First-principles data

Formula, Symmetry, Case, Functional, Result
Co2FeAl, Fm-3m, "(110) surface, 4.0 Å film", DFT-PBEsol, average nearest-neighbor distance ⟨d_NN⟩ 2.358 angstrom; separation of the film's two opposite outermost atomic planes 2.364 angstrom
CGa2O, P3m1, "(11-20) face, 6.6-Å-thick slab", DFT-PBEsol, average nearest-neighbor distance ⟨d_NN⟩ 1.914 angstrom; separation of the film's two opposite outermost atomic planes 5.342 angstrom; minimum distance between any two atoms 1.886 angstrom
MoW2, Fmmm, "(001) face, 6.7-Å-thick slab", DFT-PBE, average nearest-neighbor distance ⟨d_NN⟩ 2.688 angstrom; separation of the film's two opposite outermost atomic planes 4.338 angstrom; minimum distance between any two atoms 2.688 angstrom
face-centered cubic Ru, -, "(111) face, 4.3-Å-thick slab", DFT-PBEsol, average nearest-neighbor distance ⟨d_NN⟩ 2.518 angstrom; separation of the film's two opposite outermost atomic planes 1.994 angstrom; minimum distance between any two atoms 2.518 angstrom
MnPtS4, P2/m, "nanosheet, thickness 1 layer", rev-vdW-DF2, average nearest-neighbor distance ⟨d_NN⟩ 2.351 angstrom; thickness between the outermost atoms 2.609 angstrom; a-axis length 3.439 angstrom; b lattice parameter 5.923 angstrom
Mo, -, "(111) surface slab, ~10 Å thick, outermost Mo replaced by Ag", DFT-PBEsol, average nearest-neighbor distance ⟨d_NN⟩ 2.626 angstrom; thickness between the outermost atoms 9.284 angstrom; nearest-neighbour distance from a substitution site to the rest of the slab 2.800 angstrom
O2Zr, P42/nmc, "(100) face, 10.8-Å-thick slab", DFT-r2SCAN, average nearest-neighbor distance ⟨d_NN⟩ 2.035 angstrom; separation of the film's two opposite outermost atomic planes 9.402 angstrom; minimum distance between any two atoms 2.006 angstrom
MgO3Si, C2/m, "(100) face, 5.2-Å-thick slab", DFT-PBEsol, average nearest-neighbor distance ⟨d_NN⟩ 1.769 angstrom; separation of the film's two opposite outermost atomic planes 3.926 angstrom; minimum distance between any two atoms 1.634 angstrom
α-F2Pb, Pnma, "(010) face, 5.8-Å-thick slab", DFT-PBEsol, average nearest-neighbor distance ⟨d_NN⟩ 2.365 angstrom; separation of the film's two opposite outermost atomic planes 3.876 angstrom; minimum distance between any two atoms 2.291 angstrom
B1 InP, -, "(110) face, 7.7-Å-thick slab", DFT-PBEsol, average nearest-neighbor distance ⟨d_NN⟩ 2.616 angstrom; separation of the film's two opposite outermost atomic planes 5.889 angstrom; minimum distance between any two atoms 2.612 angstrom
cinnabar-type HgTe, -, "(10-10) face, 5.5-Å-thick slab", DFT-PBE, average nearest-neighbor distance ⟨d_NN⟩ 2.893 angstrom; separation of the film's two opposite outermost atomic planes 4.970 angstrom; minimum distance between any two atoms 2.793 angstrom
scheelite-type GeHfO4, -, "(001) face, 5.2-Å-thick slab", DFT-PBEsol, average nearest-neighbor distance ⟨d_NN⟩ 1.831 angstrom; separation of the film's two opposite outermost atomic planes 4.339 angstrom; minimum distance between any two atoms 1.785 angstrom
RhCo, R-3m, "(11-20) surface, 6.6 Å film", DFT-PBE, average nearest-neighbor distance ⟨d_NN⟩ 2.498 angstrom; separation of the film's two opposite outermost atomic planes 5.184 angstrom; minimum distance between any two atoms 2.398 angstrom
InSb, -, "(110) surface slab, ~9 Å thick, outermost Sb replaced by Bi", DFT-PBE, average nearest-neighbor distance ⟨d_NN⟩ 2.874 angstrom; thickness between the outermost atoms 7.884 angstrom; nearest-neighbour distance from a substitution site to the rest of the slab 2.919 angstrom
15R-SZn, -, "(11-20) face, 3.8-Å-thick slab", DFT-PBEsol, average nearest-neighbor distance ⟨d_NN⟩ 2.234 angstrom; separation of the film's two opposite outermost atomic planes 2.227 angstrom; minimum distance between any two atoms 2.234 angstrom
alpha-quartz SiO2, P3121, "(0001) surface, 9.2 Å film", DFT-PBE, average nearest-neighbor distance ⟨d_NN⟩ 1.599 angstrom; separation of the film's two opposite outermost atomic planes 8.432 angstrom; minimum distance between any two atoms 1.527 angstrom
TiCu, -, "(11-20) film, about 8 Å thick, with Nb for the outermost Ti", DFT-PBE, average nearest-neighbor distance ⟨d_NN⟩ 2.521 angstrom; thickness between the outermost atoms 6.766 angstrom
BaZnOS, Cmcm, "(100) surface, 9.8 Å film", DFT-PBEsol, average nearest-neighbor distance ⟨d_NN⟩ 2.214 angstrom; separation of the film's two opposite outermost atomic planes 8.319 angstrom; minimum distance between any two atoms 1.848 angstrom
B2 CuSc, -, "(110) face, 13.8-Å-thick slab", DFT-PBE, average nearest-neighbor distance ⟨d_NN⟩ 2.711 angstrom; separation of the film's two opposite outermost atomic planes 11.62 angstrom; minimum distance between any two atoms 2.673 angstrom
Au2Mn, I4/mmm, "(001) face, 8.6-Å-thick slab", DFT-PBEsol, average nearest-neighbor distance ⟨d_NN⟩ 2.739 angstrom; separation of the film's two opposite outermost atomic planes 7.122 angstrom; minimum distance between any two atoms 2.719 angstrom
Mg2Pb, Fm-3m, "(111) surface, 15.9 Å film", DFT-PBE, average nearest-neighbor distance ⟨d_NN⟩ 2.951 angstrom; separation of the film's two opposite outermost atomic planes 13.38 angstrom; minimum distance between any two atoms 2.879 angstrom
AlCu2InO4, P-3m1, "(11-20) face, 6.1-Å-thick slab", DFT-PBEsol, average nearest-neighbor distance ⟨d_NN⟩ 1.851 angstrom; separation of the film's two opposite outermost atomic planes 5.091 angstrom; minimum distance between any two atoms 1.805 angstrom
ordered Ge0.5Si0.5O2, P21212, "(010) face, 4.7-Å-thick slab", DFT-PBE, average nearest-neighbor distance ⟨d_NN⟩ 1.665 angstrom; separation of the film's two opposite outermost atomic planes 3.973 angstrom; minimum distance between any two atoms 1.623 angstrom
NbTe4W, Cm, "nanosheet, 4L", PBE+D3(BJ), average nearest-neighbor distance ⟨d_NN⟩ 2.732 angstrom; thickness between the outermost atoms 23.95 angstrom; average spacing between neighboring layers 6.707 angstrom
Ga2NbSc, -, "(110) surface slab, ~8 Å thick, outermost Nb replaced by Ta", DFT-PBEsol, average nearest-neighbor distance ⟨d_NN⟩ 2.802 angstrom; thickness between the outermost atoms 6.530 angstrom; nearest-neighbour distance from a substitution site to the rest of the slab 2.727 angstrom
rock-salt SnSe, Fm-3m, "(110) surface, 6.4 Å film", DFT-PBEsol, average nearest-neighbor distance ⟨d_NN⟩ 2.890 angstrom; separation of the film's two opposite outermost atomic planes 4.064 angstrom; minimum distance between any two atoms 2.856 angstrom
CdO5Se2, C2/c, "(001) face, 5.2-Å-thick slab", DFT-PBEsol, average nearest-neighbor distance ⟨d_NN⟩ 1.764 angstrom; separation of the film's two opposite outermost atomic planes 4.509 angstrom; minimum distance between any two atoms 1.669 angstrom
α-PbO2-type O2Sn, Pbcn, "(100) face, 7.2-Å-thick slab", DFT-PBE, average nearest-neighbor distance ⟨d_NN⟩ 2.031 angstrom; separation of the film's two opposite outermost atomic planes 6.972 angstrom; minimum distance between any two atoms 1.982 angstrom
Al2AuCoTl2, R-3m, "(11-20) face, 4.2-Å-thick slab", DFT-PBE, average nearest-neighbor distance ⟨d_NN⟩ 2.513 angstrom; separation of the film's two opposite outermost atomic planes 2.476 angstrom; minimum distance between any two atoms 2.384 angstrom
Ga8PtZn, -, "(010) surface slab, ≈12-Å-thick layer with the outermost Ga substituted by Si, indices in the ordered crystal's lattice basis", DFT-PBE, average nearest-neighbor distance ⟨d_NN⟩ 2.467 angstrom; thickness between the outermost atoms 7.799 angstrom; nearest-neighbour distance from a substitution site to the rest of the slab 2.417 angstrom
Sc2AlN3, I4/mmm, "(001) surface, 13.0 Å film", DFT-PBEsol, average nearest-neighbor distance ⟨d_NN⟩ 2.063 angstrom; separation of the film's two opposite outermost atomic planes 10.62 angstrom; minimum distance between any two atoms 2.027 angstrom
As3Sn4, R-3m, "(10-11) face, 7.0-Å-thick slab", DFT-PBEsol, average nearest-neighbor distance ⟨d_NN⟩ 2.741 angstrom; separation of the film's two opposite outermost atomic planes 5.936 angstrom; minimum distance between any two atoms 2.683 angstrom